{"formula": "AgCu₂AsS₄(100) surface", "sg": "I4̄, No. 82", "xc": "r2SCAN", "ionization potential [eV]": 5.2}
{"formula": "HgI₂(011̄1) surface", "sg": "P3̄m1, No. 164", "xc": "r²SCAN+rVV10", "ionization potential [eV]": 6.3}
{"formula": "MgCN₂(001) surface", "sg": "Cmcm, No. 63", "xc": "r²SCAN+rVV10", "ionization potential [eV]": 3.2}
{"formula": "delafossite CuInO2", "sg": "R-3m", "case": "(01-12) surface", "xc": "r²SCAN+U+rVV10", "ionization potential [eV]": 5.4}
{"formula": "Sb₂O₃F₄(100) surface", "sg": "C2/c, No. 15", "xc": "r2SCAN", "ionization potential [eV]": 10.0}
{"formula": "ordered Rb₀.₅Li₀.₅NO₃(101̄4) surface", "sg": "R3̄, No. 148", "xc": "r2SCAN", "ionization potential [eV]": 6.4}
{"formula": "SiO2", "sg": "R-3", "case": "(21-31) surface", "lab value": "SiO2 (amorphous): ionisation energy 9.4 eV", "xc": "r²SCAN+rVV10", "ionization potential [eV]": 8.7}
{"formula": "Mg₃MoN₄(311̄) surface", "sg": "C2/m, No. 12", "xc": "r2SCAN", "ionization potential [eV]": 4.4}